crystal	system	functional	remark	result
formation of RuH(CH3)(CO)4 from Ru(CO)4 and CH4 by gas-phase oxidative addition	-	PBE0-D3(BJ)//ωB97X-D3(BJ)	the same calculation in ωB97M-V missed its lab check on transition metals' reaction enthalpies	enthalpy of reaction at 298 K -17.7 kJ/mol
gas-phase reaction Ru(allyl)2(cod) + H2 → Ru(allyl)H(cod) + propene	cod: 1,5-cyclooctadiene	ωB97M-V//PBE0-D3(BJ)	not checked against measurements; a species has a lower, rearranged form	reaction enthalpy at 298 K 57.4 kJ/mol; ΔG (298 K, 1 bar) 27 kJ/mol; ΔG (500 K, 1 bar) 8 kJ/mol; ΔG (700 K, 1 bar) -9 kJ/mol
gas-phase reaction POCl3 + H2O → POCl2(OH) + HCl	-	r²SCAN-D4//PBE0-D3(BJ)	not checked against measurements	reaction enthalpy at 298 K -40.0 kJ/mol
gas-phase reaction MgCp2 + HF → MgCpF + CpH	-	ωB97M(2)//PBE0-D3(BJ)	not checked against measurements	reaction enthalpy at 298 K -24.1 kJ/mol
the gas-phase oxidative addition Ir(Me-amd)(CO) + NH3 → IrH(Me-amd)(NH2)(CO)	Me-amd: N,N'-dimethylacetamidinate	PW6B95-D3(BJ)//ωB97X-D3(BJ)	the same calculation in ωB97M-V missed its lab check on transition metals' reaction enthalpies	enthalpy of reaction at 298 K -115.5 kJ/mol
gas-phase reaction NbO(OtBu)3 → NbO(OH)(OtBu)2 + Me2C=CH2	-	ωB97M(2)//PBE0-D3(BJ)	not checked against measurements	reaction enthalpy at 298 K 80.7 kJ/mol
the gas-phase reaction Bi(OiPr)3 + NH3 → Bi(NH2)(OiPr)2 + iPrOH	-	ωB97M(2)//PBE0-D3(BJ)	not checked against measurements	reaction enthalpy at 298 K 41.5 kJ/mol
formation of IrH(NH2)Cl3 from IrCl3 and NH3 by gas-phase oxidative addition	-	PW6B95-D3(BJ)//ωB97X-D3(BJ)	the same calculation in ωB97M-V missed its lab check on transition metals' reaction enthalpies; a ground state's spin is unsure; strong spin-orbit coupling is left out	enthalpy of reaction at 298 K -39.4 kJ/mol
the gas-phase insertion Al(CH3)3 + SiH2 → Al(SiH2CH3)(CH3)2	-	PBE0-D3(BJ)//ωB97X-D3(BJ)	-	enthalpy of reaction at 298 K -240.4 kJ/mol
the gas-phase reaction Al(N(CH3)2)2(Me-amd) → Al(N(CH3)2)(Me-amd) + N(CH3)2	Me-amd: N,N'-dimethylacetamidinate	r²SCAN-D4//PBE0-D3(BJ)	not checked against measurements	reaction enthalpy at 298 K 361.0 kJ/mol
the gas-phase oxidative addition Ir(MeCp) + HCl → IrH(MeCp)Cl	-	CCSD(T)//ωB97X-D3(BJ)	the same calculation in ωB97M-V missed its lab check on transition metals' reaction enthalpies; strong spin-orbit coupling is left out	enthalpy of reaction at 298 K -360.3 kJ/mol
gas-phase ligand exchange between AlCl3 and AlI3 to form AlCl2I and AlClI2	-	ωB97M-V//ωB97X-D3(BJ)	not checked against measurements	enthalpy of reaction at 298 K 1.5 kJ/mol; ΔrG(100 °C, 1 bar) -6.4 kJ/mol; ΔrG(200 °C, 1 bar) -8.6 kJ/mol; ΔrG(300 °C, 1 bar) -10.9 kJ/mol; ΔrG(400 °C, 1 bar) -13.2 kJ/mol
gas-phase ligand exchange between SiHCl3 and Si2H6 to form SiH2Cl2 and SiH3SiH2Cl	-	PW6B95-D3(BJ)//ωB97X-D3(BJ)	not checked against measurements	enthalpy of reaction at 298 K 8.2 kJ/mol
the gas-phase reaction Rh(cod)Cp → Rh(cyclo[CH2CH2CHCHCH2CHCHCH])Cp + H	cod: 1,5-cyclooctadiene	ωB97M-V//PBE0-D3(BJ)	not checked against measurements	reaction enthalpy at 298 K 372.2 kJ/mol
gas-phase reaction TeH(SH) → Te + H2S	-	ωB97M(2)//PBE0-D3(BJ)	not checked against measurements; spin-orbit coupling is treated only roughly	reaction enthalpy at 298 K 108.3 kJ/mol
gas-phase reaction ZnH(tBu) → ZnH2 + Me2C=CH2	-	ωB97M-V//PBE0-D3(BJ)	not checked against measurements	reaction enthalpy at 298 K 67.3 kJ/mol; ΔG (298 K, 1 bar) 23 kJ/mol; ΔG (500 K, 1 bar) -7 kJ/mol; ΔG (700 K, 1 bar) -36 kJ/mol
gas-phase ligand exchange between RhF6 and Al(CH3)2Cl to form RhClF5 and Al(CH3)2F	-	PW6B95-D3(BJ)//ωB97X-D3(BJ)	not checked against measurements	enthalpy of reaction at 298 K -70.7 kJ/mol
gas-phase reaction SiH3(OEt) → SiH4 + MeCHO	-	ωB97M(2)//PBE0-D3(BJ)	not checked against measurements	reaction enthalpy at 298 K 144.8 kJ/mol
gas-phase reaction BiH2(NMe2) → BiH3 + MeN=CH2	-	CCSD(T)//PBE0-D3(BJ)	not checked against measurements	reaction enthalpy at 298 K 64.2 kJ/mol
gas-phase reaction Ba(NEt2)2 → BaH(NEt2) + EtN=CHMe	-	ωB97M-V//PBE0-D3(BJ)	not checked against measurements	reaction enthalpy at 298 K 153.3 kJ/mol; ΔG (298 K, 1 bar) 97 kJ/mol; ΔG (500 K, 1 bar) 55 kJ/mol; ΔG (700 K, 1 bar) 13 kJ/mol
the gas-phase reaction Ni(EtCp)2 → NiH(EtCp) + cyclo[C(CHCH3)CHCHCHCH]	-	PBE0-D3(BJ)	not checked against measurements	reaction enthalpy at 298 K 262.9 kJ/mol; ΔrS(298 K, 1 bar) 200 J/(mol K)
gas-phase reaction Al(C2H5)2(dmap) → Al(C2H5)(dmap) + C2H5	dmap: 1-dimethylamino-2-propoxide	ωB97M-V//PBE0-D3(BJ)	not checked against measurements	reaction enthalpy at 298 K 351.9 kJ/mol
the gas-phase ligand exchange SiF4 + Al(CH3)3 → SiF3CH3 + Al(CH3)2F	-	CCSD(T)//ωB97X-D3(BJ)	not checked against measurements	enthalpy of reaction at 298 K -67.8 kJ/mol
gas-phase reaction HfI4 → HfI3 + I	-	CCSD(T)//PBE0-D3(BJ)	not checked against measurements	reaction enthalpy at 298 K 358.4 kJ/mol
the gas-phase reaction Si(CH3)3(OC(CF3)(CHC(CF3)(O))) → Si(CH3)3(OC(CF3)(CHCO)) + CF3	-	rev-vdW-DF2//PBE0-D3(BJ)	not checked against measurements	reaction enthalpy at 298 K 318.9 kJ/mol
gas-phase reaction Hf(CH3O)(MeCp)2(CH3) + Si(NH2)4 → Hf(CH3O)(MeCp)2(NH2) + Si(CH3)(NH2)3	second reactant: a molecular model of an amino group; surface modeled: silicon nitride	ωB97M-V//ωB97X-D3(BJ)	not checked against measurements	enthalpy of reaction at 298 K -17.5 kJ/mol; ΔrG(100 °C, 1 bar) -24.9 kJ/mol; ΔrG(200 °C, 1 bar) -27.1 kJ/mol; ΔrG(300 °C, 1 bar) -29.4 kJ/mol; ΔrG(400 °C, 1 bar) -31.6 kJ/mol
gas-phase reaction In(iBu)3 → InH(iBu)2 + Me2C=CH2	-	r²SCAN-D4//PBE0-D3(BJ)	not checked against measurements	reaction enthalpy at 298 K 82.9 kJ/mol
gas-phase abstraction pathway from SiH4 + H to SiH3 + H2	-	PW6B95-D3(BJ)//ωB97X-D3(BJ)	-	enthalpy of reaction at 298 K -50.2 kJ/mol
gas-phase ligand exchange between RuF5 and Zn(C2H5)2 to form Ru(C2H5)F4 and Zn(C2H5)F	-	ωB97M-V//ωB97X-D3(BJ)	not checked against measurements	enthalpy of reaction at 298 K -248.1 kJ/mol; ΔrG(100 °C, 1 bar) -254.3 kJ/mol; ΔrG(200 °C, 1 bar) -256.2 kJ/mol; ΔrG(300 °C, 1 bar) -258.1 kJ/mol; ΔrG(400 °C, 1 bar) -260.1 kJ/mol
gas-phase reaction TaBr5 + SiH4 → TaHBr4 + SiH3Br	-	r²SCAN-D4//PBE0-D3(BJ)	not checked against measurements	reaction enthalpy at 298 K 36.2 kJ/mol
gas-phase reaction PtMe2(cod) + HF → PtMeF(cod) + CH4	cod: 1,5-cyclooctadiene	r²SCAN-D4//PBE0-D3(BJ)	not checked against measurements	reaction enthalpy at 298 K -61.4 kJ/mol
gas-phase reaction MoO2Cl2 + HF → MoO2FCl + HCl	-	CCSD(T)//PBE0-D3(BJ)	not checked against measurements	reaction enthalpy at 298 K 9.7 kJ/mol